Relaxed structures from a DFT study of N on As's site at the coherent twin boundary on (111) in BAs (F-43m); a rotation twin

They can include metastable forms, forms that only their symmetry keeps from distorting, and reference structures, such as a clean host or a free molecule. Many lattices were held, and may come from another functional. Learned potentials proposed many of the starting structures, and made any amorphous part.

A periodic cell with the fault and a point defect at one site (143 As, 144 B and 1 N atoms), relaxed in r2SCAN:
288
Lattice="10.1538 -5.8623 0 0 11.7246 0 0 0 33.2042" pbc="T T T"
B 3.384 0.031 0.035
B 1.719 2.915 0.035
B 5.05 2.915 0.035
As 8.459 -2.929 2.062
As 0.005 0.003 2.062
As 3.384 0.034 2.138
As 6.763 0.003 2.062
As 10.151 0.001 2.062
As 1.72 2.915 2.138
As 5.047 2.915 2.138
As 8.462 2.933 2.062
As 3.384 5.856 2.062
As 6.771 5.863 2.062
As 1.692 8.792 2.062
As 5.075 8.792 2.062
B 6.768 -3.908 2.747
B 10.152 -3.9 2.748
B 5.07 -0.981 2.749
B 8.455 -0.973 2.746
B 6.77 1.962 2.749
B 1.685 4.883 2.749
B 5.083 4.883 2.748
B 8.466 4.889 2.746
B -0.001 7.817 2.746
B 3.384 7.81 2.746
B 1.698 10.743 2.749
B 3.384 1.955 3.099
As 6.768 -3.907 4.811
As 8.449 -0.97 4.813
As 1.746 -0.917 4.805
As 5.021 -0.917 4.805
As 0.077 1.972 4.805
N 3.383 1.955 4.817
As 6.689 1.972 4.805
As 1.715 4.809 4.805
As 5.052 4.809 4.805
As 8.472 4.893 4.813
As -0.001 7.817 4.811
As 3.383 7.804 4.813
B 1.975 1.142 5.39
B 4.792 1.142 5.39
B 3.384 3.582 5.39
B 8.506 -4.877 5.501
B 6.739 -1.918 5.501
B 10.145 -1.949 5.495
B 8.416 0.986 5.501
B 6.776 3.913 5.495
B 1.707 6.797 5.501
B 5.06 6.797 5.501
B 0.028 9.807 5.501
B 3.384 9.763 5.495
As 1.745 1.01 7.514
As 5.021 1.01 7.514
As 3.383 3.846 7.514
As 8.47 -4.879 7.562
As 3.383 -1.951 7.565
As 6.759 -1.947 7.562
As 8.451 0.983 7.562
As 0.001 3.908 7.565
As 6.766 3.908 7.565
As 1.691 6.83 7.562
As 5.075 6.83 7.562
As 0.008 9.777 7.562
B 0.027 0.017 8.213
B 6.74 0.017 8.214
B 3.383 5.831 8.214
B 8.459 -2.923 8.254
B 3.383 0.006 8.265
B 10.146 -0.001 8.254
B 1.695 2.93 8.265
B 5.072 2.93 8.265
B 8.462 2.939 8.254
B 6.774 5.861 8.254
B 1.696 8.79 8.254
B 5.071 8.79 8.254
As 8.459 -2.927 10.347
As 0.015 0.01 10.328
As 6.752 0.01 10.328
As 10.149 0 10.347
As 8.462 2.936 10.347
As 3.384 5.844 10.328
As 6.772 5.862 10.347
As 1.694 8.791 10.347
As 5.073 8.791 10.347
As 3.384 0.002 10.353
As 1.692 2.931 10.353
As 5.075 2.931 10.353
B 8.467 -4.884 11.036
B 3.383 -1.954 11.047
B 10.152 -1.953 11.047
B 6.764 -1.948 11.036
B 1.695 0.98 11.049
B 5.072 0.979 11.049
B 8.453 0.979 11.036
B 3.383 3.905 11.049
B 6.769 3.909 11.046
B 1.694 6.833 11.036
B 5.073 6.833 11.036
B 0.003 9.777 11.036
As 8.465 -4.886 13.11
As 3.384 -1.955 13.117
As 6.767 -1.95 13.11
As 10.153 -1.954 13.117
As 1.692 0.977 13.119
As 5.076 0.977 13.119
As 8.457 0.977 13.11
As 3.384 3.908 13.119
As 6.769 3.909 13.117
As 1.694 6.837 13.11
As 5.074 6.837 13.11
As 0.001 9.774 13.11
B 6.769 -3.908 13.799
B 1.692 -0.977 13.809
B 5.076 -0.977 13.809
B 8.46 -0.976 13.806
B 0 1.954 13.809
B 3.384 1.954 13.81
B 6.768 1.954 13.809
B 1.692 4.885 13.809
B 5.076 4.885 13.809
B 8.462 4.886 13.806
B -0.001 7.816 13.799
B 3.384 7.815 13.806
As 6.769 -3.909 15.878
As 1.692 -0.978 15.884
As 5.077 -0.978 15.884
As 8.461 -0.977 15.882
As 0 1.954 15.884
As 3.384 1.953 15.885
As 6.769 1.954 15.884
As 1.692 4.885 15.884
As 5.077 4.885 15.884
As 8.462 4.885 15.882
As 0 7.816 15.878
As 3.384 7.815 15.882
B 8.461 -2.932 16.574
B 0 -0.001 16.576
B 3.384 -0.001 16.577
B 6.769 -0.001 16.576
B 1.692 2.93 16.577
B 5.077 2.93 16.577
B 8.462 2.93 16.574
B -0.001 5.862 16.574
B 3.384 5.861 16.576
B 6.77 5.862 16.574
B 1.692 8.792 16.574
B 5.077 8.792 16.574
As 8.461 -2.932 18.65
As 0 -0.001 18.652
As 3.385 -0.002 18.652
As 6.77 -0.001 18.652
As 1.692 2.93 18.652
As 5.077 2.93 18.652
As 8.463 2.93 18.651
As 0 5.862 18.65
As 3.385 5.861 18.652
As 6.77 5.862 18.65
As 1.692 8.792 18.651
As 5.078 8.792 18.651
B 6.769 -1.956 19.344
B 1.693 0.976 19.345
B 5.077 0.975 19.344
B 8.462 0.976 19.344
B 0 3.907 19.344
B 3.385 3.907 19.344
B 6.77 3.907 19.344
B 1.692 6.838 19.344
B 5.077 6.838 19.344
B 8.462 6.838 19.344
B 0 9.769 19.344
B 3.385 9.769 19.344
As 6.77 -1.956 21.42
As 1.693 0.975 21.42
As 5.078 0.975 21.42
As 8.462 0.975 21.42
As 0.001 3.906 21.42
As 3.385 3.906 21.42
As 6.77 3.907 21.419
As 1.693 6.838 21.42
As 5.078 6.838 21.42
As 8.462 6.838 21.42
As 0.001 9.769 21.42
As 3.385 9.769 21.419
B 5.078 -0.979 22.112
B 8.462 -0.979 22.112
B 0.001 1.952 22.112
B 3.385 1.952 22.112
B 6.77 1.952 22.112
B 1.693 4.884 22.112
B 5.078 4.884 22.112
B 8.462 4.883 22.112
B 0.001 7.815 22.113
B 3.385 7.814 22.112
B 6.77 7.815 22.113
B 1.693 10.746 22.112
As 6.77 -3.91 24.187
As 1.693 -0.979 24.187
As 5.078 -0.978 24.187
As 8.463 -0.979 24.186
As 0.001 1.952 24.187
As 3.386 1.952 24.186
As 6.77 1.952 24.187
As 1.694 4.884 24.187
As 5.078 4.884 24.186
As 8.462 4.884 24.186
As 0.001 7.815 24.187
As 3.386 7.815 24.187
B 5.078 -2.933 24.88
B 8.463 -2.933 24.88
B 3.385 -0.002 24.88
B 6.771 -0.002 24.882
B 1.693 2.929 24.88
B 5.078 2.93 24.88
B 8.462 2.93 24.88
B 0.001 5.86 24.88
B 3.386 5.861 24.882
B 6.77 5.86 24.88
B 1.693 8.792 24.88
B 0 11.723 24.882
As 5.078 -2.932 26.977
As 8.463 -2.933 26.977
As 3.385 -0.001 26.976
As 6.771 -0.002 26.98
As 1.693 2.93 26.976
As 5.077 2.93 26.976
As 8.461 2.929 26.977
As 0.002 5.86 26.977
As 3.385 5.862 26.979
As 6.769 5.86 26.977
As 1.693 8.793 26.977
As -0.001 11.722 26.98
B 6.77 -3.91 27.673
B 1.694 -0.977 27.675
B 5.077 -0.977 27.675
B 8.466 -0.98 27.677
B 0.002 1.953 27.675
B 3.385 1.953 27.673
B 6.769 1.953 27.675
B 1.694 4.883 27.675
B 5.077 4.883 27.675
B 8.459 4.882 27.677
B 0.001 7.815 27.673
B 3.385 7.819 27.677
As 6.77 -3.909 29.743
As 1.693 -0.976 29.747
As 5.077 -0.976 29.747
As 0.002 1.952 29.747
As 3.385 1.953 29.744
As 6.768 1.952 29.747
As 1.695 4.883 29.747
As 5.075 4.883 29.747
As 0 7.815 29.743
As 8.467 -0.981 29.751
As 8.457 4.881 29.751
As 3.385 7.821 29.751
B 6.77 -1.955 30.435
B 3.385 -1.944 30.449
B 1.695 0.978 30.44
B 5.075 0.978 30.44
B 8.462 0.976 30.435
B 0.009 3.902 30.449
B 3.385 3.904 30.44
B 6.761 3.902 30.449
B 1.693 6.839 30.435
B 5.077 6.839 30.435
B 8.462 6.838 30.435
B 0 9.77 30.435
As 6.77 -1.954 32.506
As 3.384 -1.939 32.532
As 1.696 0.979 32.518
As 5.073 0.979 32.517
As 8.461 0.975 32.506
As 0.014 3.9 32.532
As 3.384 3.903 32.517
As 6.755 3.9 32.532
As 10.153 3.908 32.506
As 1.693 6.839 32.506
As 5.076 6.84 32.506
As 8.461 6.838 32.506
B 5.077 -2.93 33.198
B 8.462 -2.932 33.198
B 0.001 0.001 33.197
B 6.768 0.001 33.197
B 8.461 2.93 33.198
B 0.001 5.862 33.198
B 3.384 5.86 33.197
B 6.768 5.862 33.198
B 1.692 8.794 33.198

A periodic cell with the fault and a point defect at one site (143 As, 144 B and 1 N atoms), relaxed in r2SCAN:
288
Lattice="10.1538 -5.8623 0 0 11.7246 0 0 0 33.2042" pbc="T T T"
As 5.078 -2.932 2.06
As 8.462 -2.932 2.06
As 0.001 -0.001 2.059
As 3.386 -0.001 2.059
As 6.77 -0.001 2.059
As 1.693 2.931 2.059
As 5.078 2.931 2.059
As 8.462 2.931 2.06
As 0.001 5.862 2.06
As 3.385 5.862 2.059
As 6.77 5.862 2.06
As 1.693 8.793 2.06
B 6.77 -3.909 2.754
B 1.693 -0.977 2.752
B 5.078 -0.977 2.752
B 8.462 -0.978 2.752
B 0.001 1.953 2.751
B 3.385 1.954 2.751
B 6.77 1.953 2.752
B 1.694 4.885 2.752
B 5.078 4.885 2.752
B 8.462 4.885 2.752
B 0.001 7.816 2.754
B 3.386 7.816 2.752
As 6.77 -3.909 4.831
As 1.693 -0.977 4.827
As 5.077 -0.977 4.827
As 8.462 -0.978 4.828
As 0.001 1.953 4.827
As 3.385 1.953 4.827
As 6.769 1.953 4.827
As 1.694 4.884 4.827
As 5.077 4.884 4.827
As 8.462 4.885 4.828
As 0.001 7.816 4.831
As 3.385 7.816 4.828
B 8.464 -4.887 5.522
B 3.385 -1.953 5.519
B 6.77 -1.953 5.522
B 1.694 0.977 5.519
B 5.077 0.977 5.519
B 8.46 0.976 5.522
B 0.002 3.907 5.519
B 3.385 3.907 5.519
B 6.769 3.907 5.519
B 1.695 6.837 5.522
B 5.076 6.838 5.522
B 0.001 9.772 5.522
As 8.465 -4.886 7.596
As 3.385 -1.953 7.593
As 6.768 -1.952 7.596
As 1.695 0.978 7.594
As 5.075 0.978 7.594
As 8.459 0.976 7.596
As 0.002 3.907 7.593
As 3.385 3.905 7.594
As 6.768 3.907 7.593
As 1.695 6.836 7.596
As 5.075 6.836 7.596
As 0.002 9.773 7.596
B 8.462 -2.93 8.284
B 0.009 0.004 8.297
B 3.385 0.002 8.29
B 6.762 0.004 8.297
B 1.695 2.929 8.29
B 5.075 2.929 8.29
B 8.462 2.932 8.284
B -0.001 5.861 8.284
B 3.385 5.852 8.297
B 6.771 5.861 8.284
B 1.694 8.792 8.284
B 5.076 8.792 8.284
As 8.462 -2.93 10.377
As 0.014 0.008 10.402
As 3.385 0.004 10.388
As 6.755 0.008 10.402
As 10.153 -0.002 10.377
As 1.696 2.928 10.388
As 5.073 2.928 10.388
As 8.461 2.932 10.377
As 3.385 5.845 10.402
As 6.771 5.861 10.377
As 1.694 8.792 10.377
As 5.075 8.792 10.377
B 8.462 -4.885 11.073
B 3.384 -1.953 11.073
B 6.768 -1.954 11.073
B 1.719 0.992 11.114
B 5.05 0.992 11.114
B 8.461 0.977 11.073
B 0.002 3.907 11.073
B 3.384 3.876 11.114
B 6.768 3.907 11.073
B 1.692 6.837 11.073
B 5.077 6.837 11.073
B 0.001 9.77 11.073
As 6.771 -1.955 13.138
As 3.385 -1.948 13.139
As 8.463 0.975 13.138
As 0.005 3.905 13.139
As 6.764 3.905 13.139
As 10.152 3.907 13.138
As 1.693 6.841 13.138
As 5.076 6.841 13.138
As 8.46 6.838 13.138
As 1.72 0.993 13.214
As 5.048 0.993 13.214
As 3.385 3.875 13.214
B 6.769 -3.909 13.822
B 10.152 -3.916 13.825
B 5.084 -0.975 13.825
B 8.467 -0.981 13.821
B 6.77 1.946 13.824
B 1.698 4.89 13.825
B 5.07 4.89 13.825
B 8.456 4.882 13.821
B 0 7.816 13.822
B 3.384 7.822 13.821
B 1.685 10.75 13.824
B 3.384 1.954 14.173
As 6.769 -3.908 15.886
As 8.472 -0.984 15.889
As 1.716 -0.9 15.88
As 5.052 -0.9 15.881
As 0.078 1.936 15.881
As 6.69 1.936 15.88
N 3.384 1.954 15.89
As 1.746 4.826 15.881
As 5.022 4.826 15.881
As 8.45 4.879 15.889
As 0 7.816 15.886
As 3.384 7.829 15.889
B 3.384 0.328 16.465
B 1.975 2.767 16.464
B 4.792 2.767 16.464
B 5.06 -2.889 16.577
B 8.506 -2.939 16.577
B 6.776 -0.005 16.572
B 8.416 2.923 16.577
B 0.028 5.827 16.577
B 6.74 5.827 16.577
B 3.384 5.87 16.572
B 10.146 5.858 16.572
B 1.708 8.836 16.577
As 5.076 -2.921 18.64
As 8.47 -2.936 18.64
As 0.002 0.001 18.643
As 6.767 0.001 18.644
As 3.384 0.063 18.59
As 1.747 2.9 18.59
As 5.021 2.899 18.59
As 8.452 2.927 18.639
As 0.008 5.857 18.64
As 3.384 5.86 18.644
As 6.76 5.857 18.639
As 1.693 8.804 18.639
B 6.774 -1.953 19.33
B 3.384 -1.923 19.29
B 1.696 0.98 19.34
B 5.072 0.979 19.34
B 8.463 0.972 19.33
B 0.027 3.892 19.29
B 3.384 3.903 19.34
B 6.741 3.892 19.29
B 10.148 3.909 19.33
B 1.696 6.843 19.33
B 5.073 6.843 19.33
B 8.46 6.834 19.33
As 6.772 -1.955 21.403
As 3.385 -1.934 21.382
As 1.693 0.978 21.407
As 5.076 0.978 21.407
As 8.463 0.975 21.403
As 0.017 3.898 21.382
As 3.384 3.907 21.407
As 6.752 3.898 21.382
As 10.151 3.907 21.403
As 1.693 6.842 21.402
As 5.076 6.842 21.402
As 8.459 6.837 21.403
B 6.769 -3.908 22.095
B 1.691 -0.975 22.093
B 5.078 -0.975 22.093
B 8.471 -0.983 22.082
B 0.001 1.952 22.093
B 3.384 1.954 22.1
B 6.768 1.952 22.093
B 1.695 4.885 22.093
B 5.074 4.885 22.093
B 8.451 4.879 22.082
B 0 7.816 22.095
B 3.384 7.828 22.082
As 6.769 -3.908 24.168
As 1.692 -0.977 24.166
As 5.077 -0.977 24.166
As 8.467 -0.98 24.161
As 0 1.954 24.166
As 3.385 1.954 24.171
As 6.77 1.954 24.166
As 1.692 4.886 24.166
As 5.077 4.886 24.166
As 8.456 4.882 24.161
As 0 7.817 24.168
As 3.385 7.823 24.161
B 5.077 -2.93 24.861
B 8.462 -2.932 24.861
B 3.385 0 24.862
B 6.772 -0.002 24.855
B 1.692 2.931 24.862
B 5.077 2.931 24.862
B 8.461 2.93 24.861
B 0.001 5.862 24.861
B 3.385 5.865 24.856
B 6.768 5.862 24.861
B 10.151 5.861 24.856
B 1.692 8.794 24.861
As 5.077 -2.931 26.957
As 8.462 -2.931 26.957
As 3.385 -0.001 26.958
As 6.771 -0.001 26.955
As 1.692 2.931 26.958
As 5.078 2.931 26.958
As 8.462 2.931 26.957
As 0 5.862 26.957
As 3.385 5.864 26.955
As 6.77 5.862 26.957
As 1.693 8.793 26.957
As -0.001 11.724 26.955
B 6.77 -3.908 27.655
B 1.692 -0.977 27.654
B 5.078 -0.977 27.654
B 8.462 -0.977 27.655
B 0 1.954 27.655
B 3.385 1.954 27.655
B 6.77 1.953 27.654
B 1.693 4.886 27.654
B 5.077 4.886 27.654
B 8.462 4.885 27.655
B 0.001 7.817 27.655
B 3.385 7.817 27.655
As 6.77 -3.909 29.727
As 1.692 -0.977 29.727
As 5.078 -0.977 29.727
As 8.462 -0.977 29.727
As 0 1.953 29.727
As 3.385 1.954 29.727
As 6.77 1.953 29.727
As 1.693 4.885 29.727
As 5.077 4.885 29.727
As 8.462 4.885 29.727
As 0.001 7.816 29.727
As 3.385 7.816 29.727
B 8.462 -4.886 30.42
B 3.385 -1.954 30.419
B 6.77 -1.954 30.42
B 1.693 0.977 30.419
B 5.078 0.977 30.419
B 8.462 0.977 30.42
B 0.001 3.908 30.419
B 3.385 3.908 30.419
B 6.77 3.908 30.419
B 1.693 6.839 30.42
B 5.078 6.839 30.42
B 0.001 9.77 30.42
As 8.462 -4.886 32.495
As 3.385 -1.955 32.495
As 6.77 -1.955 32.495
As 1.693 0.977 32.495
As 5.078 0.977 32.495
As 8.462 0.977 32.495
As 0.001 3.908 32.495
As 3.385 3.908 32.495
As 6.77 3.908 32.495
As 1.693 6.839 32.495
As 5.078 6.839 32.495
As 0.001 9.77 32.495
B 5.078 -2.932 33.188
B 8.462 -2.932 33.188
B 0.001 0 33.188
B 3.386 0 33.188
B 6.77 0 33.188
B 1.693 2.931 33.187
B 5.078 2.931 33.188
B 8.463 2.931 33.188
B 0.001 5.862 33.188
B 3.385 5.862 33.188
B 6.77 5.862 33.188
B 1.693 8.793 33.188

A periodic cell with the fault and a point defect at one site (143 As, 144 B and 1 N atoms), relaxed in r2SCAN:
288
Lattice="10.1538 -5.8623 0 0 11.7246 0 0 0 33.2042" pbc="T T T"
B 0.001 0.001 0.336
As 8.486 -3.007 2.042
As 3.306 0.018 2.042
As 6.77 0.001 2.047
As 1.668 2.855 2.042
As 8.516 2.991 2.042
As 3.385 5.864 2.047
As 6.848 5.881 2.042
As 1.638 8.854 2.042
As 5.066 -2.924 2.05
N 0 0.001 2.052
As 5.088 2.938 2.05
As 0 5.85 2.05
B 1.409 -0.812 2.626
B 0 1.628 2.626
B 8.746 5.05 2.626
B 6.762 -3.903 2.733
B 5.032 -0.969 2.739
B 8.478 -1.019 2.739
B 3.392 1.959 2.733
B 6.799 1.99 2.739
B 1.677 4.844 2.739
B 5.122 4.894 2.739
B 0 7.809 2.733
B 3.356 7.853 2.739
As 6.771 -3.909 4.804
As 5.068 -0.972 4.801
As 8.462 -0.986 4.801
As 1.638 -0.945 4.751
As 0 1.892 4.751
As 3.383 1.954 4.804
As 6.778 1.961 4.801
As 1.692 4.876 4.801
As 5.086 4.891 4.801
As 8.516 4.918 4.751
As 0 7.82 4.804
As 3.376 7.823 4.801
B 8.466 -4.887 5.501
B 6.765 -1.955 5.491
B 3.358 -1.937 5.452
B 1.688 0.975 5.501
B 5.078 0.983 5.491
B 8.466 0.974 5.491
B 0 3.878 5.452
B 3.39 3.908 5.491
B 6.796 3.925 5.452
B 1.689 6.837 5.491
B 5.076 6.846 5.491
B 0 9.777 5.501
As 3.367 -1.943 7.543
As 0 3.889 7.543
As 6.787 3.919 7.543
As 8.463 -4.885 7.567
As 6.766 -1.953 7.562
As 1.691 0.977 7.567
As 5.079 0.98 7.562
As 8.463 0.975 7.562
As 3.388 3.909 7.562
As 1.691 6.837 7.562
As 5.075 6.842 7.562
As 0 9.772 7.567
B 5.067 -2.925 8.243
B 5.087 2.938 8.243
B 0 5.852 8.243
B 8.46 -2.933 8.254
B 0 0.001 8.262
B 3.383 0.004 8.254
B 6.769 0.001 8.255
B 1.694 2.929 8.254
B 8.465 2.932 8.254
B 3.385 5.863 8.255
B 6.771 5.866 8.254
B 1.689 8.794 8.254
As 5.072 -2.928 10.345
As 5.082 2.934 10.345
As 0 5.857 10.344
As 8.462 -2.931 10.35
As 0 0.001 10.355
As 3.385 0.001 10.35
As 6.769 0.001 10.35
As 1.693 2.932 10.35
As 8.462 2.932 10.35
As 3.385 5.863 10.35
As 6.769 5.863 10.35
As 1.692 8.794 10.35
B 8.461 -4.885 11.05
B 3.383 -1.953 11.049
B 6.767 -1.954 11.045
B 1.693 0.978 11.05
B 5.077 0.979 11.045
B 8.463 0.976 11.045
B 0 3.907 11.049
B 3.386 3.908 11.045
B 6.771 3.909 11.049
B 1.691 6.838 11.045
B 5.076 6.841 11.046
B 0 9.77 11.049
As 8.461 -4.885 13.121
As 3.384 -1.954 13.12
As 6.768 -1.954 13.119
As 1.693 0.978 13.121
As 5.077 0.978 13.118
As 8.463 0.977 13.119
As 0 3.908 13.12
As 3.386 3.908 13.119
As 6.77 3.909 13.12
As 1.692 6.839 13.118
As 5.077 6.841 13.119
As 0 9.77 13.121
B 6.769 -3.908 13.813
B 1.692 -0.977 13.813
B 5.077 -0.976 13.812
B 8.461 -0.977 13.812
B 0 1.954 13.813
B 3.385 1.954 13.813
B 6.77 1.954 13.811
B 1.693 4.885 13.812
B 5.077 4.886 13.812
B 8.462 4.885 13.813
B 0 7.816 13.813
B 3.384 7.816 13.811
As 6.769 -3.908 15.888
As 1.693 -0.977 15.888
As 5.077 -0.977 15.887
As 8.461 -0.977 15.887
As 0 1.954 15.888
As 3.385 1.954 15.888
As 6.77 1.954 15.887
As 1.693 4.885 15.887
As 5.077 4.885 15.887
As 8.462 4.885 15.888
As 0 7.816 15.888
As 3.385 7.816 15.887
B 5.077 -2.931 16.58
B 8.461 -2.931 16.581
B 0 0 16.581
B 3.385 0 16.581
B 6.769 0 16.581
B 1.693 2.931 16.581
B 5.077 2.931 16.58
B 8.462 2.93 16.581
B 0 5.862 16.581
B 3.385 5.862 16.581
B 6.769 5.862 16.581
B 1.692 8.793 16.581
As 5.077 -2.932 18.656
As 8.462 -2.931 18.656
As 0 -0.001 18.656
As 3.385 0 18.656
As 6.77 -0.001 18.656
As 1.693 2.931 18.656
As 5.077 2.931 18.656
As 8.462 2.931 18.656
As 0 5.862 18.657
As 3.385 5.862 18.656
As 6.77 5.862 18.656
As 1.693 8.793 18.656
B 8.462 -4.886 19.349
B 3.385 -1.955 19.349
B 6.769 -1.955 19.35
B 1.693 0.977 19.349
B 5.077 0.976 19.349
B 8.462 0.976 19.349
B 0 3.908 19.349
B 3.385 3.908 19.35
B 6.769 3.908 19.349
B 1.693 6.839 19.35
B 5.077 6.839 19.349
B 0 9.77 19.349
As 8.462 -4.886 21.424
As 3.385 -1.955 21.425
As 6.77 -1.955 21.425
As 1.693 0.977 21.424
As 5.077 0.976 21.425
As 8.462 0.977 21.425
As 0.001 3.908 21.425
As 3.385 3.908 21.425
As 6.77 3.908 21.425
As 1.693 6.839 21.425
As 5.078 6.839 21.425
As 0.001 9.77 21.424
B 6.77 -3.909 22.117
B 1.693 -0.978 22.117
B 5.077 -0.978 22.118
B 8.462 -0.978 22.118
B 0 1.954 22.117
B 3.385 1.953 22.117
B 6.769 1.954 22.118
B 1.692 4.885 22.118
B 5.078 4.884 22.118
B 8.462 4.885 22.117
B 0 7.816 22.117
B 3.385 7.816 22.118
As 6.771 -3.909 24.191
As 1.693 -0.977 24.191
As 5.077 -0.978 24.193
As 8.463 -0.977 24.193
As 0.001 1.954 24.191
As 3.384 1.953 24.191
As 6.769 1.954 24.193
As 1.692 4.885 24.193
As 5.078 4.884 24.193
As 8.462 4.885 24.191
As 0.001 7.817 24.191
As 3.386 7.817 24.193
B 5.08 -2.933 24.888
B 8.463 -2.932 24.886
B 0 0 24.884
B 3.384 -0.001 24.886
B 6.77 0 24.884
B 1.692 2.93 24.886
B 5.075 2.929 24.887
B 8.462 2.932 24.886
B 0 5.865 24.888
B 3.385 5.862 24.884
B 6.771 5.862 24.886
B 1.692 8.794 24.886
As 5.083 -2.934 26.986
As 8.464 -2.932 26.982
As 0.001 0 26.979
As 3.383 -0.001 26.983
As 6.77 0 26.979
As 1.691 2.93 26.982
As 5.072 2.928 26.986
As 8.462 2.934 26.983
As 0 5.868 26.986
As 3.385 5.862 26.979
As 6.772 5.861 26.983
As 1.693 8.796 26.983
B 6.779 -3.913 27.689
B 1.69 -0.975 27.681
B 5.078 -0.977 27.676
B 8.463 -0.977 27.676
B 3.376 1.949 27.689
B 0.001 1.951 27.681
B 6.769 1.954 27.676
B 1.692 4.886 27.676
B 5.077 4.885 27.676
B 8.465 4.887 27.681
B 0.001 7.827 27.689
B 3.386 7.817 27.676
As 5.077 -0.978 29.744
As 8.463 -0.976 29.744
As 6.769 1.955 29.744
As 1.692 4.886 29.744
As 5.078 4.884 29.744
As 3.386 7.817 29.744
As 6.783 -3.916 29.769
As 1.689 -0.974 29.755
As 0.001 1.95 29.755
As 3.371 1.947 29.769
As 8.466 4.888 29.755
As 0 7.833 29.769
B 3.384 -1.953 30.434
B 6.771 -1.954 30.435
B 5.077 0.977 30.435
B 8.462 0.978 30.435
B 0.001 3.907 30.434
B 3.384 3.909 30.435
B 6.772 3.91 30.434
B 1.693 6.841 30.435
B 5.078 6.839 30.435
B 8.489 -4.9 30.476
B 1.666 0.962 30.476
B 0.001 9.802 30.476
As 3.38 -1.95 32.503
As 6.768 -1.953 32.503
As 5.079 0.979 32.503
As 8.463 0.976 32.503
As 0 3.902 32.503
As 3.387 3.909 32.503
As 6.775 3.912 32.503
As 1.692 6.838 32.503
As 5.076 6.842 32.503
As 8.491 -4.901 32.579
As 1.664 0.961 32.579
As 0 9.805 32.579
B 5.072 -2.927 33.187
B 8.455 -2.933 33.19
B 3.386 0.009 33.19
B 6.77 0.001 33.187
B 1.7 2.929 33.19
B 5.083 2.935 33.187
B 8.468 2.927 33.19
B 0.001 5.857 33.187
B 3.385 5.863 33.187
B 6.769 5.871 33.19
B 1.687 8.79 33.19
